{"compound": "the gas-phase reaction Ga(SiH3)Cl2 → GaCl2 + SiH3", "method": "a collision-limit estimate on ωB97M-V//PBE0-D3(BJ)", "remark": "not checked against measurements", "log10 of an upper bound on the high-pressure rate constant in s⁻¹ (200 °C)": -14.4, "log10 of an upper bound on the high-pressure rate constant in s⁻¹ (300 °C)": -8.8, "log10 of an upper bound on the high-pressure rate constant in s⁻¹ (400 °C)": -5.0}
{"compound": "amorphous 2:1:3 indium-gallium-zinc oxide", "system": "O atom (bonded to 3 In and 1 Zn; 3.05 Å from the defect) at interstitial H (charge -1; as a hydroxyl; nearest metals Zn at 2.3 Å, Zn at 2.4 Å, Zn at 2.5 Å, In at 2.5 Å and Zn at 2.7 Å)", "method": "HSE06 on r²SCAN geometries", "remark": "such values missed their lab check; a learned potential made the glass; it may ionize in a larger cell; metals trap two of the electrons, and in HSE06 such forms are almost never as stable as charge +1; includes a lasting rearrangement of the glass", "quadrupole coupling C_Q of ¹⁷O [MHz]": 2.13}
{"compound": "O vacancy holding one H in amorphous In-Zn oxide (In:Zn = 1:2)", "method": "HSE06 (relaxed in HSE06)", "remark": "a learned potential made the glass; not checked against measurements; in r2SCAN it would probably ionise first at some sites", "standard deviation over sites of the lowest single-hop barrier (charge +1, from H on metal to a hydroxyl) [eV]": 0.47, "standard deviation over sites of the lowest single-hop barrier (charge +1, H moves among the metals) [eV]": 0.70}
{"compound": "diamond cubic Si", "space_group": "Fd-3m", "system": "carbon–nitrogen complex (C_Si–N_i), charge -1, Cs symmetry, local vibrational mode: the 3rd highest of 5", "method": "PBEsol at r²SCAN's lattice", "harmonic wavenumber (64-site cell, one k-point) [cm-1]": 639}
{"compound": "Co_n cluster (n = 3) adsorbed on a 1T-phase HfS2 monolayer", "method": "r²SCAN+rVV10", "remark": "this method missed its lab check; reactions weren't searched for, so a lower one may exist", "energy of a form that breaks surface bonds, relative to the lowest intact form [eV]": -0.38}
{"compound": "hydroxylated α-Al2O3 (0001) facet with bridge-bonded OH at a surface concentration of 15.3/nm²", "system": "Mo atom (in Cl4Mo; bonded to 4 Cl, and to O of the surface) of the adsorbed product of the step O-H* + MoCl5 → O-MoCl4* + HCl, coverage 0.73 per nm²", "method": "r²SCAN+rVV10", "remark": "the product may have lower forms", "shortest bond length Mo-Cl [Å]": 2.32, "longest bond length Mo-Cl [Å]": 2.35, "bond length Mo-O (to the surface) [Å]": 1.71, "height above the adsorbate-free surface's top heavy atom [Å]": 2.3}
{"compound": "the aqueous equilibrium [Sn(OH)4(H2O)2] + C5H8O2 ⇌ [Sn(C5H7O2)(OH)3(H2O)] + 2 H2O", "system": "ligand, in any protonation state: acetylacetonate", "method": "ωB97M-V/SMD//B3LYP-D4 with 12 explicit outer waters", "remark": "not checked against measurements, and ωB97M-V/SMD's mean absolute error on binding constants is 1.8 log units", "log10 of the equilibrium constant at 25 °C": 4.1, "standard Gibbs energy of reaction at 25 °C [kJ/mol]": -23.6}
{"compound": "CdTe", "space_group": "F-43m", "system": "coherent (111) twin boundary, a rotation twin, with 2×10²⁰ free holes per cm³", "method": "DFT (r2SCAN)", "remark": "not checked against measurements", "fault energy [mJ/m²]": 4.7}